Simulation summary

crystal  symmetry  case  functional  remark  cell volume per atom [Å³ per atom]
hexagonal VCo7 intermetallic  P-6m2  -  GGA-PBEsol  doubtful  10
orthorhombic Bi2TaPO10  Fmmm  at 8 GPa  GGA-PBEsol  -  12